## lanthanum monoselenide (Immm, #71)
PBE results
mass per unit volume: 6.366 g cm⁻³
average nearest-neighbor distance ⟨d<sub>NN</sub>⟩: 3.051 Å
average distance from Se to its 6 nearest neighbors: 3.052 Å

## AuSbTe<sub>2</sub> (R3m, #160), (11-20)-oriented surface, 8.3 Å thin film
RPBE results
remark: doubtful: it includes the strain energy of another functional's geometry
γ<sub>surf</sub>: 0.09 J m-2

## Pb4Te3S (Pm-3m)
r2SCAN results
highest Γ-point phonon frequency of the simulation cell: 83.20 cm^-1

## Pt<sub>2</sub>In<sub>3</sub>Sn (R3m, #160)
LDA results
remark: doubtful: it includes the strain energy of another functional's geometry
E<sub>f</sub>: -0.48 eV/atom

## R8 germanium
PBE results
average DOS within approximately ±0.4 eV of the Fermi level: 0.163 states/eV per atom

## spinel CdIn2O4 (Fd-3m), neutral In vacancy, 28-atom cell, from the pure elements
PBE results
remark: doubtful: it includes the strain energy of another functional's geometry
ΔE<sub>f</sub>: 8.33 eV

## Ga<sub>3</sub>PSb<sub>2</sub> (I-4m2, #119), (100)-oriented surface, 6.3 Å thin film
PBE results
γ<sub>surf</sub>: 0.51 J m-2

## Ti<sub>3</sub>CN<sub>2</sub> (I4/mmm, #139), (001)-oriented surface, 6.4 Å thin film
LDA results
WF: 3.29 eV

## zinc-blende aluminum nitride, (110)-oriented surface, 7.7 Å thin film
MS2 results
VBM depth below vacuum: 5.50 eV
experiment: AlN (P63mc): ionisation energy 9.5 eV (air-exposed epitaxial film, unchanged after sputter and anneal, synchrotron ARUPS)

## body-centered cubic gold
PBE+D3(BJ) results
calculated electronic band gap: 0.00 eV
experiment: Au (Fm-3m): band gap 0 eV (a metal, no gap)

## Hg<sub>2</sub>ZnTe<sub>3</sub> (Imm2, #44), (010)-oriented surface, 6.9 Å thin film
PBE+D3 results
calculated min. direct gap: 1.185 eV

## NbMo<sub>2</sub>TiN<sub>4</sub> (P2/m, #10)
r2SCAN results
unit cell dimension a: 4.982 Å
cell length b: 2.873 Å
unit-cell edge length c: 5.662 Å
lattice angle β of the conventional cell: 90.00 deg

## titanium aluminide (P4/nmm, #129), (100)-oriented surface, 7.0 Å thin film
PBEsol results
average DOS within approximately ±0.2 eV of the Fermi level: 0.836 states/eV per atom

## ZrTaC<sub>2</sub> (P4/mmm, #123), neutral zirconium-on-tantalum antisite defect (Zr<sub>Ta</sub>), relative to the pure elements, supercell of 32 atoms
PET-OMat-S (machine-learned potential) results
ΔE<sub>f</sub>: -0.64 eV

## HfMoAs<sub>2</sub> (Imm2, #44)
PBEsol results
E<sub>f</sub>: -0.67 eV/atom

## BiNbTe4 (Imma), (110) surface, 11.4 Å film
HSE06 results
WF: 5.11 eV

## ScGaAl2N4 (Pmm2)
PET-OMat-S (machine-learned potential) results
bulk elastic modulus: 216 GPa

## Cd<sub>2</sub>SeS (P4/mmm, #123)
MACE-MPA-0 (machine-learned potential) results
atomic volume: 22.3 Å^3/atom

## MgZnSe2 (P3m1)
HSE06@PBE results
calculated maximum bandgap in the neighbourhood of the Fermi energy: 2.748 eV
calculated energy gap between occupied and unoccupied states: 2.748 eV

## SnGe<sub>2</sub>SeTe<sub>2</sub> (P3m1, #156), substitutional chlorine impurity at the tellurium site (Cl<sub>Te</sub>) (3-fold site), site fraction 1/8
PBE results
substitutional energy: 0.11 eV

## Ge3 S1 Se1 Te1(11-20) surface (P3m1), 5.9 Å slab
HSE06 results
E<sub>vac</sub> − E<sub>CBM</sub>: 4.02 eV

## SnGe<sub>2</sub>Se<sub>2</sub>Te (P3m1, #156), (11-20)-oriented surface, 6.2 Å thin film
r2SCAN results
VBM depth below vacuum: 5.01 eV

## MgZn2-type ScRu<sub>2</sub>, substitutional titanium impurity at the scandium site (Ti<sub>Sc</sub>), 8.33% Ti-doped
r2SCAN results
unit cell dimension a: 5.086 Å
unit-cell edge length c: 8.625 Å
⟨d⟩ from the doped site to its 16 NNs: 3.026 Å
atomic volume change ΔΩ/Ω<sub>0</sub>: -0.597 %

## gamma-gallium selenide (R3m, #160), neutral gallium-on-selenium antisite defect (Ga<sub>Se</sub>) (site 2 of 2), 28-atom simulation cell, Ga-rich chemical potentials
PBE+D3 results
remark: doubtful: it includes the strain energy of another functional's geometry
ΔE<sub>f</sub>: 1.76 eV